monoclinic RuP4, neutral Ru monovacancy, Ru-rich chemical potentials by DFT (r2SCAN) => formation energy 4.44 eV
CdIn4As4Se in R3m, neutral Se monovacancy, Se-rich chemical potentials by r²SCAN+rVV10 => formation energy 2.85 eV
ordered GeSe0.25S0.75 in P-1, neutral Se monovacancy, Se-rich chemical potentials by r²SCAN+rVV10 => formation energy 2.32 eV
La2SiO4Se in Pbcm, neutral O monovacancy, Wyckoff position 8e at (0.23, 0.58, 0.03), O-rich limit by DFT (r2SCAN) => formation energy 5.95 eV
Ba2V2O7 in P-1, neutral vanadium monovacancy, V-rich chemical potentials, position 2i, (x, y, z) = (0.23, 0.4, 0.6) by DFT (r2SCAN) => formation energy 11.14 eV
Ba3NdRu2O9 in P63/mmc, neutral Nd vacancy, Nd-rich by DFT (r2SCAN) => formation energy 7.83 eV
Y2Ir3Ge5 in Ibam, neutral Ge vacancy, site 8g at 0 0.22 0.25, Ge-rich by DFT (r2SCAN) => formation energy 1.60 eV
zinc-blende MgSe in F-43m, neutral Se vacancy, Se-rich by r²SCAN+rVV10 => formation energy 4.53 eV
Ag2PdO2 in Immm, neutral O vacancy, O-rich by DFT (r2SCAN) => formation energy 1.38 eV
Pd5InAs in P4/mmm, neutral As monovacancy, As-rich chemical potentials by DFT (r2SCAN) => formation energy 3.17 eV
1T-PtTe2, neutral Te monovacancy, Te-rich chemical potentials by r²SCAN+rVV10 => formation energy 1.84 eV
delafossite CuInO2, neutral Cu monovacancy, Cu-rich chemical potentials by DFT (r2SCAN) => formation energy 1.17 eV